Simulation summary

Compound & Symmetry & Functional & Formation energy [eV atom⁻¹] \\
\hline
tetragonal Cu₂GaAlS₄ & I-4 & r2SCAN & -0.8 \\
monoclinic ScAlZrSe₅ & C2/m & r²SCAN+rVV10 & -1.5 \\
monoclinic Cs₂Hg(TeO₃)₂ & C2/m & r2SCAN & -1.2 \\
AuSn2SiAs3 & R3m & r²SCAN+rVV10 & 0.0 \\
wurtz-stannite Cu₂MgSiS₄ & - & r2SCAN & -0.8 \\
monoclinic Pd₃InAs₃ & Pm & r²SCAN+rVV10 & -0.4 \\
orthorhombic Ba₂Ir₂S₅ & Pca2₁ & r2SCAN & -1.3 \\
BaBiSnF7 & P4mm & r2SCAN & -2.9 \\
trigonal Hf₂SnO₆ & P-3m1 & r²SCAN+rVV10 & -3.0 \\
orthorhombic Sr₃HfO₅ & Pmc2₁ & r2SCAN & -3.3 \\
rhombohedral ZrTaN₃ & R-3 & r2SCAN & -1.5 \\
orthorhombic SrSc₂O₄ (strontium scandate) & Cmcm & r2SCAN & -3.6 \\